Simulation summary

* Ba4In2Te2Se5 in P4/mbm, (201) surface: r2SCAN+rVV10 surface energy γ 0.61 J/m^2
* Sr3La(CN2)2F5 in Cm, (1 1 -2) facet: r2SCAN+rVV10 surface energy γ 0.83 J/m^2
* ThAuAl2 in Cmcm, (021) surface: r2SCAN surface energy γ 1.21 J/m^2
* In4Sb3As in P-43m, (1 0 0) facet: r2SCAN+rVV10 surface energy γ 0.68 J/m^2